Simulation summary

Formula, Case, Functional, Remark, "min. d(Cl–Hf), adsorbate Cl to surface Hf [Å]", "min. d(H–Hf), adsorbate H to surface Hf [Å]", "min. d(Si–O), adsorbate Si to surface O [Å]", Maximum change in Si–Cl bond length upon adsorption [Å], Maximum change in Si–H bond length upon adsorption [Å]
"SiH₃Cl bound to hydroxylated monoclinic HfO₂(-111), areal OH densities: terminal 2.3/nm², bridging 2.3/nm²", "intact molecule, surface coverage 0.76 nm^-2", r2SCAN+rVV10, "partly dissociated, with a bond stretched by over 18%; at best metastable, as a reacted form is lower in r2SCAN+rVV10", 2.55, 2.15, 1.69, 0.543, 0.072